First-principles data

RuRhAlSi (F-43m), (110) slab, 10.4 Å thick film by HSE06 -> DOS within ~0.2 eV of E_F 0.308 states/eV per atom
TiTa₂Mo₆ (P-31m) by PBEsol -> DOS within ~0.2 eV of E_F 0.701 states/eV per atom, Voigt–Reuss–Hill shear modulus 94.45 GPa, E_VRH 250.9 GPa, C11 369.8 GPa, C12 167.3 GPa, C13 198.9 GPa
Mg₄MnPd₅ (P4/mmm), (110) slab, 4.3 Å thick film by PBEsol (remark: not the ground state; doubtful) -> DOS within ~0.2 eV of E_F 0.379 states/eV per atom
BaAuO₂ (R-3m) by r2SCAN -> DOS within ~0.2 eV of E_F 1.532 states/eV per atom, average Fermi velocity 1.503 10⁵ m/s
Y₃C (R-3m) by PBEsol -> DOS within ~0.2 eV of E_F 1.073 states/eV per atom, average Fermi velocity 1.930 10⁵ m/s
Y₂Sb, (001) slab, thickness t ≈ 8 Å by HSE06 -> DOS within ~0.2 eV of E_F 0.725 states/eV per atom
PtPd₄Bi, (010) slab, thickness: approx. 8 Å, indexing: ordered cell, substitution: Au for outermost Pd by rMS-RPBEl -> DOS within ~0.2 eV of E_F 0.591 states/eV per atom
ordered Mg₂IrGe₀.₅Si₀.₅ (P-6m2), (11-20) slab, 8.4 Å thick film by PBEsol -> DOS within ~0.2 eV of E_F 0.405 states/eV per atom
Ta₂W₃Si₁₀ (C2/m), (100) slab, 12.5 Å thick film by HSE06 -> DOS within ~0.2 eV of E_F 0.275 states/eV per atom
La3Ag2Zn (P4/mmm) by r2SCAN+SOC -> DOS within ~0.2 eV of E_F 0.855 states/eV per atom
Sc₂TiB₆ (P6/mmm), (10-10) slab, 9.3 Å thick film by PBEsol -> DOS within ~0.2 eV of E_F 0.313 states/eV per atom
Sc₂ZnAl₃ (P6₃/mmc), (10-10) slab, 4.6 Å thick film by PBEsol (remark: doubtful) -> DOS within ~0.2 eV of E_F 0.981 states/eV per atom
Ca₂Ag (I4/mmm), (100) slab, 5.5 Å thick film by HSE06 (remark: doubtful) -> DOS within ~0.2 eV of E_F 0.698 states/eV per atom
Zr₂CoGe₂ (C2/m), (010) slab, 7.9 Å thick film by r2SCAN -> DOS within ~0.2 eV of E_F 0.804 states/eV per atom
Ca₂YAu₂AgIn₃ (Amm2) by PBEsol (remark: doubtful) -> DOS within ~0.2 eV of E_F 0.540 states/eV per atom
SnSi₃CGe₃ (Amm2), (010) slab, 12.3 Å thick film by PBEsol -> DOS within ~0.2 eV of E_F 0.295 states/eV per atom
ScZrIn (P6₃/mmc), (10-10) slab, 4.3 Å thick film by HSEsol+SOC (remark: doubtful: the cells may differ in a second way, such as a distortion that only some of them made, so their differences needn't come from the stated change) -> DOS within ~0.2 eV of E_F 1.056 states/eV per atom
CaPdBi (F-43m), (110) surface, 11.8 Å film by PBEsol -> DOS within ~0.2 eV of E_F 0.606 states/eV per atom
HfTe (P-6m2), (11-20) slab, 5.5 Å thick film by TM -> DOS within ~0.2 eV of E_F 0.726 states/eV per atom
Mg6PtAg2 (P-3m1) by HSE06 -> DOS within ~0.2 eV of E_F 0.246 states/eV per atom
Zr₂TaMoC₄ (R3m) by PBEsol -> DOS within ~0.2 eV of E_F 0.338 states/eV per atom, Voigt–Reuss–Hill shear modulus 194.5 GPa, E_VRH 476.9 GPa, C11 531.1 GPa, C12 150.4 GPa, C13 184.2 GPa
YbHg (Pm-3m) by r2SCAN+SOC (remark: doubtful) -> DOS within ~0.2 eV of E_F 4.383 states/eV per atom, average Fermi velocity 0.863 10⁵ m/s
Fe₄Pt₃Ni (P4/mmm), (110) slab, 5.6 Å thick film by HSEsol -> DOS within ~0.2 eV of E_F 0.421 states/eV per atom, spin polarisation of the electronic states near the Fermi level -42.95 %, maximum local spin moment 3.618 μB
ZrGe (Cmcm), (010) slab, 5.0 Å thick film by PBEsol -> DOS within ~0.2 eV of E_F 0.484 states/eV per atom